Calculated properties

Formula & Space group & System & Functional & Result \\
\hline
Hf4ZrTiSn2 & I4/mmm & - & PET-OMat-S (machine-learned potential) & Hill shear modulus 31.36 GPa; modulus of elasticity (Hill average) 85.46 GPa; c$_{11}$ 165.8 GPa; c$_{12}$ 50.37 GPa; c$_{13}$ 93.15 GPa; c$_{33}$ 127.6 GPa \\
Mg1 Mo1 O6 Ra1 Sr1 & F-43m & constrained to the BaSrMgMoO$_6$ lattice & PBEsol & lowest optical phonon frequency at Γ (imaginary shown as negative) -37.10 1/cm; mean high-frequency relative permittivity 4.965; zero-frequency electronic refractive index (directional average) 2.228; signed birefringence (n$_ε$ − n$_ω$) 0.000 \\
B1 F1 S1 & P2$_1$/m & - & LDA & volume 14.0 Å³/atom \\
Mn1 Nb2 & I4/mcm & - & PBEsol & volume 15.5 Å³/atom \\